When HgCd4STe4 (space group R3m, rhombohedral) (+1.6% biaxial strain in the (0001) plane) is calculated with r2SCANh, the calculated band gap is 0.81 eV.
We ran BLYP on LiMgBN2 (space group I-4m2, tetragonal) and found that its calculated band gap is 2.70 eV.
When TaMo5 (space group P2/m) (-1% uniaxial strain along [100]) is calculated with HSE06, the calculated band gap is 0.00 eV.
We ran HSE12 on Pd2CuSn4 (space group R-3m, rhombohedral) (+1.6% biaxial strain in the (10-10) plane, other dimensions held) and found that its calculated band gap is 0.00 eV.